Simulation summary

compound	system	method	remark	E<sub>seg</sub>,min (from a substitutional site in bulk RuAl, negative if bound) [eV]
S on an Al site at the Σ9 (221)[1-10] symmetric tilt grain boundary of CsCl-structured RuAl	solute coverage of one atom per 0.80 nm²	RPBE	not checked against measurements	-0.82